First-principles data

Rb2K3LiO2Te (Pmm2, orthorhombic) by DFT (r2SCAN) => cell volume per atom 30.4 Å^3/atom
Mo3S5Se (Cm, monoclinic) by rVV10 (remark: without LO-TO splitting) => highest optical phonon frequency at Γ 427 cm-1
BaRuIrGe2 (I-4m2, tetragonal) by r2SCAN-L => ΔE_f -0.60 eV/atom
Hf3Nb5Ru4 (I4/mmm) by DFT (LDA) (remark: doubtful: it includes the strain energy of another functional's geometry) => Hf2Ru–Nb2Ru mixing energy (P4/mmm endmembers as reference) 31.20 meV atom⁻¹
Ca3Zn3Bi2SbH3 (R3, rhombohedral) by LAK (remark: doubtful: it includes the strain energy of another functional's geometry) => CaZnSbH–CaZnBiH mixing energy (P3m1 endmembers as reference) 0.809 meV atom⁻¹
V4CN3 (Pmm2, orthorhombic) by hybrid DFT (HSE06) => density of states within about 0.2 eV of the Fermi energy 0.436 states/eV per atom
K2HfRuO6 (Fm-3m) by DFT (r2SCAN) => cell volume per atom 12.6 Å^3/atom
MgHg2WN4 (I-42m, tetragonal) by DFT (PBEsol) => incompressibility 124 GPa
Sc2TiAlC (P4/mmm, tetragonal) by DFT (PBEsol) => softest optical mode frequency at q = 0 (negative if unstable) 189.6 cm-1, ρ_ab (phonon-limited, 300 K) 34.14 μΩ cm, phonon-limited electrical resistivity ρ_c at 300 K 25.90 μΩ cm, electron-phonon coupling constant λ 0.224, mean free path l_e of conduction electrons at 300 K 7.085 nm
HgZnO2 (C222, orthorhombic) by DFT (PBEsol) => softest optical mode frequency at q = 0 (negative if unstable) 18.86 cm-1
TiNb2Mo (F-43m, cubic) by DFT (PBEsol) => density of states within about 0.2 eV of the Fermi energy 1.470 states/eV per atom, average Fermi velocity 4.511 10⁵ m/s, VRH shear modulus G 34.67 GPa, Hill-averaged Young's modulus 97.90 GPa, c11 265.3 GPa, c12 145.2 GPa
α-titanium, ε_[11-20] = +1%, uniaxial by DFT (r2SCAN) => lattice parameter c 4.624 Å, calculated density 4.576 g/cm3, mean nearest-neighbour distance 2.867 Å, min. Ti–1NN distance 2.867 Å, longest Ti–neighbour distance in the first coordination sphere 2.965 Å, mean transverse normal strain -0.289 % [experiment: unstrained Ti (P63/mmc): density 4.5 g/cm³ (298 K); unstrained Ti (hcp, P63/mmc): a = 2.95, c = 4.67 Å]
Cd2MnI5Cl (Cm), +3% uniaxial strain along [100] by PBEsol+DMFT => largest lasting magnetic moment of any d shell in the paramagnetic regime 4.872 Bohr magnetons, largest instantaneous d-electron local moment 4.884 Bohr magnetons
Ba2ZnSeO6 (Fm-3m, cubic) by MACE-MPA-0+D3(BJ) (machine-learned potential) => VRH shear modulus G 54.43 GPa, Hill-averaged Young's modulus 141.8 GPa, c11 152.9 GPa, c12 103.4 GPa, c44 91.47 GPa, Poisson's ratio (Voigt–Reuss–Hill average) 0.303
Rb2ScGaBr6 (R-3) by DFT (PBEsol) => calculated minimum direct band gap 2.306 eV
IrB (Pnma) by DFT (r2SCAN) => calculated band-gap energy 0.00 eV
La2PtPb3 (Imm2, orthorhombic) by DFT (LDA) => density of states within about 0.2 eV of the Fermi energy 0.628 states/eV per atom
EuScZn4 (Pmmm) by DFT (PBEsol) => longitudinal sound speed in the polycrystalline material 3.993 km s⁻¹, transverse wave speed c_T in a polycrystalline solid 2.266 km s⁻¹, elastic Debye temperature θ_D 284.4 K
InGaY2N4 (R3m, rhombohedral) by TASK => calculated minimum direct band gap 1.687 eV
K3LuNb2O8 (P-3m1, trigonal) by DFT (r2SCAN) => length of lattice vector a 6.045 Å, lattice parameter c 7.569 Å, calculated density 4.201 g/cm3, mean nearest-neighbour distance 2.042 Å
Ti2Al (P-62m, hexagonal) by EAM (force field) (remark: without LO-TO splitting) => highest optical phonon frequency at Γ 283 cm-1
Lu3As2S (P-3m1) by DFT (PBEsol) => cell volume per atom 21.0 Å^3/atom
AgTlS (Pnma, orthorhombic) by DFT (r2SCAN) => cell volume per atom 24.3 Å^3/atom
Au3Ge (Pm-3m, cubic) by r2SCAN+D3(BJ)+SOC => calculated band-gap energy 0.00 eV